Computed values

gaseous PtF6⁻, doublet, anion of: platinum hexafluoride by ωB97X-D3(BJ) -> zero-point energy 0.374 eV, lowest harmonic wavenumber 201 cm-1, highest harmonic wavenumber 672 cm-1